Computed values

Compound, Symmetry, Method, Remark, Result
orthorhombic BaSrCdAs2 (barium strontium cadmium arsenide), Cmc2_1, r2SCAN+rVV10, -, hole mass (along a) 0.25 m_e; hole mass (along b) 0.62 m_e; hole mass (along c) 1.1 m_e
monoclinic C8H6Cl2CuN2, C2/m, r2SCAN+rVV10, -, electron density of states mass 13 m_e; effective density of conduction states at 300 K 1.1e+21 per cm³; distance to the next conduction band of its spin 0.00 eV; hole mass 10 m_e; hole density of states mass 16 m_e; effective density of valence states at 300 K 1.5e+21 per cm³
tetragonal Pd-Au-Zn compound Pd4AuZn3, P4/mmm, DFT (r2SCAN), "metallic, and in good metals electrons carry most of the heat", bulk over shear modulus 3.12; longitudinal sound speed 4.44 km/s; transverse sound speed 2.10 km/s; mean sound speed 2.36 km/s; Debye temperature 288 K; minimum lattice thermal conductivity 0.81 W/(m K)
orthorhombic ordered LaGa1.5Al0.5, Fmmm, DFT (r2SCAN), -, plasma frequency 3.45 eV; rms Fermi velocity 4.80 ×10⁵ m/s; resistivity times mean free path 20.7 ×10⁻¹⁶ Ω m²; lowest plasma frequency 2.96 eV; highest plasma frequency 3.73 eV; resistivity times mean free path along best axis 17.9 ×10⁻¹⁶ Ω m²